DFT-PBEsol gives the (331) surface of LiPtAl2 in Fm-3m an E_surf of 1.37 J/m2.

r²SCAN+rVV10 gives the (112) surface of BaAu2Ga2 in No. 139 an E_surf of 0.89 J/m2.

r²SCAN+rVV10 gives the (11-1) surface of RbTlGa2Te3 in No. 10 an E_surf of 0.35 J/m2.

r²SCAN+U predicts that the (211) surface of Lu2Ni2O7 in No. 227 (spin polarization neglected) (remark: may be polar) has an E_surf of 2.28 J/m2.

DFT (r2SCAN) predicts that the (112) surface of Ta4PtP in No. 124 has an E_surf of 2.25 J/m2.

DFT (r2SCAN) predicts that the (0001) surface of Bi3V3O11 in No. 148 has an E_surf of 0.66 J/m2.

DFT (r2SCAN) predicts that the (10-17) surface of LuCu2Zn2P3 in No. 166 has an E_surf of 0.75 J/m2.

DFT (r2SCAN) predicts that the (001) surface of Os3GaAlGe3 in No. 81 has an E_surf of 2.24 J/m2.

DFT (r2SCAN) predicts that the (20-21) surface of ReOs3 in No. 194 has an E_surf of 3.81 J/m2.

DFT (r2SCAN) gives the (210) surface of half-Heusler ScPtSb in No. 216 an E_surf of 1.46 J/m2.

DFT (r2SCAN) predicts that the (111) surface of YB6 in No. 221 has an E_surf of 1.42 J/m2.

DFT (r2SCAN) predicts that the (131) surface of Hf2Al3 in No. 43 has an E_surf of 2.01 J/m2.